Computed values

Sc4SeS3 (Cmmm) was studied in hybrid DFT (HSE06), where its DOS near EF (about ±0.4 eV) equals 0.370 states/eV per atom.
Within MGGAC, Ta substituting for Ti in Ti3Ni4 (R-3) (1 in 12) is found to have a DOS near EF (about ±0.4 eV) of 0.793 states/eV per atom.